EAM (force field) predicts that intermetallic W2CoPt (I4/mmm, tetragonal) has an incompressibility of 201 GPa.

HSE06 hybrid DFT gives RhNi4Al5 (P4/mmm) an electronic density of states near the Fermi level (within about 0.2 eV) of 0.286 states/eV per atom.

r2SCAN meta-GGA gives a calcium atom occupying a copper lattice site in chalcopyrite CuGaS2 (I-42d, tetragonal) (1 in 10) a substitution energy E_sub of -0.82 eV.

GGA-PBEsol gives intermetallic Pt2Co5Rh3Ni6 (C2, monoclinic) a net magnetic moment μ of 0.99 μ_B/atom.

GGA-PBEsol gives a magnesium atom occupying a cobalt lattice site in full-Heusler FeCo2Ge (12.5% Mg) a lattice parameter a of 5.714 angstrom, a mean distance between the dopant and its 8 nearest neighbours of 2.547 angstrom and a volumetric strain based on volume per atom of 3.456 %.

HSE06 hybrid DFT gives In3AlGaP5 (C2221) an atomic volume of 23.4 Å^3/atom.

vdW-DF-cx predicts that the (10-11) surface plane of intermetallic Pd2AuSn4 (R-3m, rhombohedral) (7.5 Å film) (remark: doubtful: it includes the strain energy of another functional's geometry) has a surface formation energy of 0.88 J m-2.

r2SCAN meta-GGA gives a bismuth atom occupying a tellurium lattice site in mercury zinc telluride HgZnTe2 (I-42d, tetragonal) (1 in 16) a lattice parameter a of 6.326 angstrom, a c of 12.75 angstrom, a mean distance between the dopant and its 4 nearest neighbours of 2.758 angstrom and a volumetric strain based on volume per atom of 0.348 %.

GGA-PBEsol gives a neutral vacancy on the platinum sublattice (site 3 of 4) in intermetallic Pt4CuAl7 (R3m, rhombohedral) (48-atom cell, from the pure elements) a formation energy E_f of 3.26 eV.

EAM (force field) gives intermetallic MoPt3Ni3 (P6_3/m, hexagonal) (remark: without LO-TO splitting) a top zone-centre optical mode of 262 cm^-1.

BEEF-vdW gives the (100) surface plane of tantalum boride TaB2 (I4_1/amd, tetragonal) (4.8 Å film) a workfunction of 5.38 eV. In the lab, TaB2 (P6/mmm) shows a work function of 4.09 eV (298 K).

GGA-PBEsol gives SnC2N4 (Pn-3m) a median ħω of optical transitions of 6.676 eV.

GGA-PBEsol gives Ba3Sr3Ge2O2 (R-3m, rhombohedral) an elastic modulus C44 of 34.76 GPa, a highest Γ-point phonon frequency of the simulation cell of 338.4 cm^-1, a Poisson's ratio (Voigt–Reuss–Hill average) of 0.207, a polycrystalline longitudinal sound velocity of 4.223 km s⁻¹, a transverse elastic wave velocity in the polycrystal of 2.565 km s⁻¹ and a Debye temperature derived from elastic moduli of 278.9 K.

GGA-PBEsol predicts that a nitrogen atom occupying a tin lattice site (next to 2 Si and 2 Sn) in SiSn (P1, triclinic) (1 in 16) has an electronic density of states near the Fermi level (within about 0.4 eV) of 0.185 states/eV per atom.

HSE03 gives Nb2W2CN3 (P3m1, trigonal) an electronic density of states near the Fermi level (within about 0.4 eV) of 0.232 states/eV per atom.

GAM predicts that BaGeAs2 (I-42d) (remark: doubtful: the gap is so narrow that the bands may be inverted) has a mh* (harmonic average over directions) of 0.243 m_e.

GGA-PBEsol gives Ta2Re2W3 (Cm) an atomic volume of 15.8 Å^3/atom.

DFT-LDA gives the (010) surface plane of SrBiO2Br (P2_1/m, monoclinic) (8.5 Å film) an E_vac − E_CBM of 2.83 eV.

GGA-PBEsol predicts that the barium cobalt silicide BaCoSi (P4/nmm, tetragonal) has a formation energy of -0.49 eV per atom.

HSE06 hybrid DFT gives the sodium uranium oxide Na2UO3 (C2/m, monoclinic) a net magnetic moment μ of 0.33 μ_B/atom.

DFT-LDA predicts that a thin film exposing the (10-10) face of gallium fluoride GaF3 (about 7 Å thick, with H for the outermost F) has an E_vac − E_CBM of 3.76 eV.

GGA-PBEsol predicts that the (100) surface plane of In2Ga2S3Se3 (C2, monoclinic) (14.3 Å film) has a ⟨dNN⟩ of 2.458 angstrom, a separation of the film's two opposite outermost atomic planes of 12.76 angstrom and a smallest interatomic separation of 2.310 angstrom.

HISS predicts that a cobalt atom occupying a copper lattice site in intermetallic La3Cu (Pnma, orthorhombic) (25% Co) has an electronic density of states near the Fermi level (within about 0.4 eV) of 0.936 states/eV per atom.

SCAN+rVV10 gives the (110) surface plane of nickel silver silicide Ni2AgSi (P4/mmm, tetragonal) (9.7 Å film) (remark: doubtful: it includes the strain energy of another functional's geometry) a surface formation energy of 1.72 J m-2.

r2SCAN meta-GGA gives a magnesium atom occupying a zinc lattice site (site 1 of 2) in intermetallic SrZn3 (Pmmn, orthorhombic) (4.17% Mg) an electronic density of states near the Fermi level (within about 0.4 eV) of 0.442 states/eV per atom.

r2SCAN meta-GGA gives the (100) surface plane of Hf2N2Se (Immm, orthorhombic) (5.3 Å film) a ⟨dNN⟩ of 2.179 angstrom, a separation of the film's two opposite outermost atomic planes of 3.633 angstrom and a smallest interatomic separation of 1.988 angstrom.

GGA-PBEsol gives intermetallic NiAl4 (I4/mmm, tetragonal) a computed band gap of 0.00 eV.

MACE-MPA-0 (machine-learned potential) predicts that the (100) surface of Rb2CuTaS4 (Fddd) (4.1 Å film) has a surface formation energy of 0.85 J m-2.

GGA-PBEsol predicts that the (010) surface plane of indium aluminum fluoride In2AlF6 (C2/m, monoclinic) (7.2 Å film) has a computed band gap of 0.00 eV.

r2SCAN meta-GGA predicts that a nitrogen atom occupying a carbon lattice site (next to 6 Ti) in tantalum titanium carbide Ta2Ti3C5 (R-3m, rhombohedral) (1 in 20) has an electronic density of states near the Fermi level (within about 0.4 eV) of 0.259 states/eV per atom.

r2SCAN meta-GGA predicts that an aluminum atom occupying a gallium lattice site (7-fold site) in intermetallic Y3Cu2Ga7 (C2/m, monoclinic) (1 in 21) has an electronic density of states near the Fermi level (within about 0.4 eV) of 0.298 states/eV per atom.

r²SCAN+rVV10 gives neutral bismuth on the lanthanum site (site 2 of 2) in lanthanum bismuth iron oxide La2BiFeO6 (R3, rhombohedral) (30-atom cell) a total spin magnetic moment of the cell of 15 Bohr magnetons and a largest local spin magnetic moment μ_spin of 4.066 Bohr magnetons.